Calculations on an In atom (with a share of the trapped electrons; neighbours O at 2.10, 2.10, 2.16, 2.43 and 2.59 Å; nearest metal Ga at 2.60 Å; 2.71 Å from the defect) at interstitial H (charge -1; as a hydroxyl; nearest metals Zn at 2.4 Å, In at 2.7 Å, Ga at 2.7 Å, Zn at 2.7 Å and In at 2.8 Å) in amorphous 1:3:2 indium-gallium-zinc oxide with r2SCAN meta-GGA (remark: a learned potential made the glass; metals trap two of the electrons, and in HSE06 such forms are almost never as stable as charge +1; includes a lasting rearrangement of the glass) yield a sphere-projected s population difference for the same atom (defective minus defect-free) of 0.09.
Calculations on a Zn atom (with a share of the trapped electrons; neighbours O at 1.91, 1.95 and 2.02 Å; nearest metal In at 2.60 Å; 2.06 Å from the defect) at an O vacancy holding one H (charge -1; as H on metal; the missing O was bonded to 2 Ga and 1 Zn; nearest metals In at 1.8 Å, Zn at 2.1 Å, Ga at 2.7 Å, In at 3.0 Å and Ga at 3.1 Å) in amorphous 1:1:2 indium-gallium-zinc oxide with r2SCAN meta-GGA (remark: a learned potential made the glass; it may ionize in a larger cell; metals trap two of the electrons, and in HSE06 such forms are almost never as stable as charge +1) yield a sphere-projected s population difference for the same atom (defective minus defect-free) of 0.05.
With r2SCAN meta-GGA, we obtain for a Zn atom (with a share of the trapped electrons; neighbours O at 1.93 and 1.96 Å; nearest metal In at 2.60 Å; 1.67 Å from the defect) at an O vacancy (charge 0; the missing O was bonded to 1 In, 1 Ga and 1 Zn; nearest metals Zn at 1.7 Å, In at 1.7 Å, Ga at 2.8 Å, In at 3.1 Å and Ga at 3.3 Å) in low-density a-InGaZnO₄ model with ρ = 5.24 g·cm⁻³ (remark: a learned potential made the glass) a sphere-projected s population difference for the same atom (defective minus defect-free) of 0.10.
With r2SCAN meta-GGA, we obtain for a Ga atom (with a share of the trapped electrons; neighbours O at 1.80, 1.81 and 1.83 Å; nearest metal Zn at 3.08 Å; 2.48 Å from the defect) at an O vacancy (charge 0; the missing O was bonded to 1 Ga and 3 Zn; nearest metals Zn at 1.4 Å, Zn at 1.6 Å, Zn at 2.0 Å, Ga at 2.5 Å and Zn at 2.9 Å) in amorphous 1:3:6 indium-gallium-zinc oxide (remark: a learned potential made the glass) a sphere-projected s population difference for the same atom (defective minus defect-free) of 0.06.
Calculations on an In atom (with a share of the trapped electrons; neighbours O at 2.20, 2.28, 2.29 and 2.31 Å; nearest metal Zn at 2.73 Å; 1.7 Å from the defect) at an O vacancy holding one H (charge -1; as H on metal; the missing O was bonded to 3 In and 1 Zn; nearest metals In at 1.7 Å, Zn at 2.0 Å, Zn at 2.2 Å, Zn at 2.7 Å and Zn at 3.0 Å) in In-Zn-O in the amorphous phase (In:Zn at. ratio 1:3) with r2SCAN meta-GGA (remark: a learned potential made the glass; it may ionize in a larger cell; metals trap two of the electrons, and in HSE06 such forms are almost never as stable as charge +1) yield a sphere-projected s population difference for the same atom (defective minus defect-free) of 0.21.
Calculations on an In atom (with a share of the trapped electrons; neighbours O at 2.12, 2.16, 2.18 and 2.57 Å; nearest metal Zn at 2.93 Å; 1.77 Å from the defect) at an O vacancy (charge 0; the missing O was bonded to 2 In and 2 Zn; nearest metals In at 1.8 Å, Zn at 2.0 Å, Zn at 2.1 Å, In at 2.4 Å and Zn at 3.2 Å) in amorphous In-Ga-Zn oxide (In:Ga:Zn = 3:1:1) with r2SCAN meta-GGA (remark: a learned potential made the glass) yield a sphere-projected s population difference for the same atom (defective minus defect-free) of 0.14.
With r2SCAN meta-GGA, we obtain for an In atom (with a share of the trapped electrons; neighbours O at 2.10, 2.14 and 2.19 Å; nearest metal Ga at 2.64 Å; 2.02 Å from the defect) at an O vacancy (charge 0; the missing O was bonded to 1 In and 2 Ga; nearest metals Ga at 2.0 Å, In at 2.0 Å, Ga at 2.7 Å, Ga at 3.2 Å and In at 3.5 Å) in In-Ga-O in the amorphous phase (In:Ga at. ratio 3:1) (remark: a learned potential made the glass) a sphere-projected s population difference for the same atom (defective minus defect-free) of 0.18.
Calculations on an In atom (with a share of the trapped electrons; neighbours O at 2.02, 2.23, 2.50 and 2.57 Å; H at 2.39 Å; nearest metal Zn at 2.46 Å; 1.86 Å from the defect) at an O vacancy holding one H (charge -1; as H on metal; the missing O was bonded to 1 In, 1 Ga and 2 Zn; nearest metals In at 1.9 Å, Ga at 1.9 Å, Zn at 2.4 Å, Zn at 2.4 Å and Zn at 3.4 Å) in amorphous 2:1:3 indium-gallium-zinc oxide with r2SCAN meta-GGA (remark: a learned potential made the glass; it may ionize in a larger cell; metals trap two of the electrons, and in HSE06 such forms are almost never as stable as charge +1) yield a sphere-projected s population difference for the same atom (defective minus defect-free) of 0.23.
With r2SCAN meta-GGA, we obtain for a Ga atom (with a share of the trapped electrons; neighbours O at 1.88, 1.92 and 1.98 Å; nearest metal In at 2.69 Å; 1.51 Å from the defect) at an O vacancy (charge 0; the missing O was bonded to 1 In, 1 Ga and 1 Zn; nearest metals Ga at 1.5 Å, In at 1.9 Å, Zn at 2.5 Å, Ga at 3.4 Å and Zn at 3.5 Å) in amorphous In-Ga-Zn oxide (In:Ga:Zn = 2:1:1) (remark: a learned potential made the glass) a sphere-projected s population difference for the same atom (defective minus defect-free) of 0.10.
With r2SCAN meta-GGA, we obtain for a Ga atom (with a share of the trapped electrons; neighbours O at 1.92, 1.97, 2.00 and 2.10 Å; nearest metal Ga at 2.43 Å; 5.37 Å from the defect) at interstitial H (charge -1; as a hydroxyl; nearest metals Ga at 2.4 Å, Ga at 2.4 Å, Ga at 2.5 Å, Ga at 2.8 Å and Ga at 3.2 Å) in amorphous Ga2O3 (remark: a learned potential made the glass; metals trap two of the electrons, and in HSE06 such forms are almost never as stable as charge +1; includes a lasting rearrangement of the glass) a sphere-projected s population difference for the same atom (defective minus defect-free) of 0.10.
With r2SCAN meta-GGA, we obtain for a Ga atom (with a share of the trapped electrons; neighbours O at 1.90, 1.98, 2.01 and 2.11 Å; nearest metal Ga at 2.61 Å; 1.56 Å from the defect) at an O vacancy (charge 0; the missing O was bonded to 3 Ga; nearest metals Ga at 1.4 Å, Ga at 1.6 Å, Ga at 2.3 Å, Ga at 3.4 Å and Zn at 3.4 Å) in Ga-Zn-O in the amorphous phase (Ga:Zn at. ratio 2:1) (remark: a learned potential made the glass) a sphere-projected s population difference for the same atom (defective minus defect-free) of 0.07.
Calculations on a Ga atom (with a share of the trapped electrons; neighbours O at 1.92, 1.92, 1.96 and 2.02 Å; nearest metal Ga at 2.65 Å; 2.22 Å from the defect) at an O vacancy holding one H (charge -1; as H on metal; the missing O was bonded to 1 In and 2 Ga; nearest metals Ga at 2.0 Å, In at 2.1 Å, Ga at 2.2 Å, Ga at 2.6 Å and Ga at 3.4 Å) in amorphous 2:3:1 indium-gallium-zinc oxide with r2SCAN meta-GGA (remark: a learned potential made the glass; it may ionize in a larger cell; metals trap two of the electrons, and in HSE06 such forms are almost never as stable as charge +1) yield a sphere-projected s population difference for the same atom (defective minus defect-free) of 0.06.
With r2SCAN meta-GGA, we obtain for a Ga atom (with a share of the trapped electrons; neighbours O at 1.90, 1.91 and 1.92 Å; nearest metal Ga at 2.57 Å; 1.36 Å from the defect) at an O vacancy (charge 0; the missing O was bonded to 2 Ga and 1 Zn; nearest metals Ga at 1.4 Å, Ga at 1.7 Å, Zn at 2.0 Å, Zn at 3.0 Å and In at 3.2 Å) in amorphous In-Ga-Zn oxide (In:Ga:Zn = 2:1:2) (remark: a learned potential made the glass) a sphere-projected s population difference for the same atom (defective minus defect-free) of 0.09.
Calculations on a Zn atom (with a share of the trapped electrons; neighbours O at 1.94 and 2.06 Å; nearest metal Zn at 2.50 Å; 1.07 Å from the defect) at an O vacancy holding one H (charge -1; as H on metal; the missing O was bonded to 4 Zn; nearest metals Zn at 1.1 Å, Zn at 1.6 Å, Zn at 2.2 Å, Zn at 3.2 Å and Zn at 3.3 Å) in amorphous 1:1:4 indium-gallium-zinc oxide with r2SCAN meta-GGA (remark: a learned potential made the glass; metals trap two of the electrons, and in HSE06 such forms are almost never as stable as charge +1; includes a lasting rearrangement of the glass) yield a sphere-projected s population difference for the same atom (defective minus defect-free) of 0.14.
With r2SCAN meta-GGA, we obtain for an In atom (with a share of the trapped electrons; neighbours O at 2.17, 2.20, 2.34 and 2.45 Å; nearest metal Zn at 2.68 Å; 2.53 Å from the defect) at interstitial H (charge -1; as a hydroxyl; nearest metals Zn at 2.5 Å, Zn at 2.5 Å, In at 2.5 Å, Zn at 2.6 Å and Zn at 2.8 Å) in In-Zn-O in the amorphous phase (In:Zn at. ratio 1:2) (remark: a learned potential made the glass; metals trap two of the electrons, and in HSE06 such forms are almost never as stable as charge +1) a sphere-projected s population difference for the same atom (defective minus defect-free) of 0.15.
Calculations on an In atom (with a share of the trapped electrons; neighbours O at 2.11, 2.20, 2.20, 2.22 and 2.49 Å; nearest metal In at 2.84 Å; 2.12 Å from the defect) at an O vacancy (charge 0; the missing O was bonded to 3 In and 1 Ga; nearest metals In at 2.0 Å, In at 2.1 Å, In at 2.3 Å, Ga at 2.6 Å and In at 3.5 Å) in amorphous In-Ga-Zn oxide (In:Ga:Zn = 5:1:3) with r2SCAN meta-GGA (remark: a learned potential made the glass; it may ionize in a larger cell) yield a sphere-projected s population difference for the same atom (defective minus defect-free) of 0.06.
With r2SCAN meta-GGA, we obtain for a Ga atom (with a share of the trapped electrons; neighbours O at 1.85, 1.87 and 1.93 Å; nearest metal In at 2.70 Å; 1.64 Å from the defect) at an O vacancy (charge 0; the missing O was bonded to 2 In, 1 Ga and 1 Zn; nearest metals Ga at 1.6 Å, In at 1.8 Å, Zn at 2.3 Å, In at 2.7 Å and In at 3.5 Å) in amorphous 5:1:6 indium-gallium-zinc oxide (remark: a learned potential made the glass) a sphere-projected s population difference for the same atom (defective minus defect-free) of 0.09.
Calculations on a Zn atom (with a share of the trapped electrons; neighbours O at 2.08, 2.10, 2.14 and 2.20 Å; nearest metal Zn at 2.52 Å; 4.44 Å from the defect) at interstitial H (charge -1; as a hydroxyl; nearest metals Ga at 2.4 Å, Zn at 2.5 Å, Zn at 2.5 Å, Zn at 2.6 Å and Zn at 3.0 Å) in Ga-Zn-O in the amorphous phase (Ga:Zn at. ratio 1:2) with r2SCAN meta-GGA (remark: a learned potential made the glass; it may ionize in a larger cell; metals trap two of the electrons, and in HSE06 such forms are almost never as stable as charge +1) yield a sphere-projected s population difference for the same atom (defective minus defect-free) of 0.05.
With r2SCAN meta-GGA, we obtain for an In atom (with a share of the trapped electrons; neighbours O at 2.13, 2.16, 2.22 and 2.26 Å; nearest metal In at 2.80 Å; 2.09 Å from the defect) at an O vacancy holding one H (charge -1; as H on metal; the missing O was bonded to 2 In and 2 Ga; nearest metals Ga at 2.0 Å, In at 2.1 Å, In at 2.2 Å, Ga at 2.2 Å and In at 3.5 Å) in amorphous In-Ga-Zn oxide (In:Ga:Zn = 3:2:1) (remark: a learned potential made the glass; metals trap two of the electrons, and in HSE06 such forms are almost never as stable as charge +1) a sphere-projected s population difference for the same atom (defective minus defect-free) of 0.14.
Calculations on a Zn atom (with a share of the trapped electrons; neighbours O at 1.92, 1.96 and 2.33 Å; nearest metal In at 2.61 Å; 2.41 Å from the defect) at interstitial H (charge -1; as a hydroxyl; nearest metals Zn at 2.4 Å, In at 2.7 Å, In at 2.8 Å, Ga at 2.9 Å and In at 3.1 Å) in amorphous In-Ga-Zn oxide (In:Ga:Zn = 2:2:1) with r2SCAN meta-GGA (remark: a learned potential made the glass; metals trap two of the electrons, and in HSE06 such forms are almost never as stable as charge +1) yield a sphere-projected s population difference for the same atom (defective minus defect-free) of 0.05.
Calculations on an In atom (with a share of the trapped electrons; neighbours O at 2.11, 2.13 and 2.17 Å; nearest metal In at 2.80 Å; 3.19 Å from the defect) at an O vacancy holding one H (charge -1; as H on metal; the missing O was bonded to 1 In, 1 Ga and 2 Zn; nearest metals Zn at 1.9 Å, Ga at 1.9 Å, Zn at 2.4 Å, In at 3.2 Å and Ga at 3.4 Å) in amorphous 3:1:2 indium-gallium-zinc oxide with r2SCAN meta-GGA (remark: a learned potential made the glass; it may ionize in a larger cell; metals trap two of the electrons, and in HSE06 such forms are almost never as stable as charge +1) yield a sphere-projected s population difference for the same atom (defective minus defect-free) of 0.24.
Calculations on a Zn atom (with a share of the trapped electrons; neighbours O at 1.90 and 2.08 Å; nearest metal Zn at 2.73 Å; 2.59 Å from the defect) at an O vacancy holding one H (charge -1; as H on metal; the missing O was bonded to 4 Zn; nearest metals Zn at 1.8 Å, Zn at 1.9 Å, Zn at 2.4 Å, Zn at 2.6 Å and Zn at 3.2 Å) in In-Zn-O in the amorphous phase (In:Zn at. ratio 1:5) with r2SCAN meta-GGA (remark: a learned potential made the glass; it may ionize in a larger cell; metals trap two of the electrons, and in HSE06 such forms are almost never as stable as charge +1) yield a sphere-projected s population difference for the same atom (defective minus defect-free) of 0.17.
Calculations on a Ga atom (with a share of the trapped electrons; neighbours O at 1.91, 1.91 and 1.92 Å; nearest metal Ga at 2.48 Å; 2.0 Å from the defect) at an O vacancy holding one H (charge -1; as H on metal; the missing O was bonded to 3 Ga; nearest metals Ga at 1.3 Å, Ga at 2.0 Å, Ga at 2.4 Å, Ga at 3.0 Å and Ga at 3.5 Å) in Ga-Zn-O in the amorphous phase (Ga:Zn at. ratio 5:1) with r2SCAN meta-GGA (remark: a learned potential made the glass; metals trap two of the electrons, and in HSE06 such forms are almost never as stable as charge +1) yield a sphere-projected s population difference for the same atom (defective minus defect-free) of 0.13.
Calculations on a Ga atom (with a share of the trapped electrons; neighbours O at 1.90, 1.91 and 1.98 Å; nearest metal Ga at 2.67 Å; 1.31 Å from the defect) at an O vacancy (charge 0; the missing O was bonded to 1 In and 2 Ga; nearest metals Ga at 1.3 Å, Ga at 1.7 Å, In at 2.5 Å, Ga at 3.1 Å and Ga at 3.4 Å) in amorphous 1:4:1 indium-gallium-zinc oxide with r2SCAN meta-GGA (remark: a learned potential made the glass) yield a sphere-projected s population difference for the same atom (defective minus defect-free) of 0.12.
With r2SCAN meta-GGA, we obtain for an In atom (with a share of the trapped electrons; neighbours O at 2.09, 2.18, 2.24, 2.33 and 2.39 Å; nearest metal Ga at 2.59 Å; 1.96 Å from the defect) at an O vacancy (charge 0; the missing O was bonded to 1 In, 1 Ga and 1 Zn; nearest metals Ga at 1.6 Å, Zn at 1.8 Å, In at 2.0 Å, Zn at 3.4 Å and Ga at 3.5 Å) in amorphous In-Ga-Zn oxide (In:Ga:Zn = 1:2:1) (remark: a learned potential made the glass) a sphere-projected s population difference for the same atom (defective minus defect-free) of 0.07.
With r2SCAN meta-GGA, we obtain for an In atom (with a share of the trapped electrons; neighbours O at 2.08, 2.12, 2.31 and 2.39 Å; nearest metal In at 2.80 Å; 1.97 Å from the defect) at an O vacancy (charge 0; the missing O was bonded to 4 In; nearest metals In at 1.8 Å, In at 2.0 Å, In at 2.6 Å, In at 3.0 Å and In at 3.7 Å) in amorphous form of In₂O₃ (remark: a learned potential made the glass; it may ionize in a larger cell) a sphere-projected s population difference for the same atom (defective minus defect-free) of 0.14.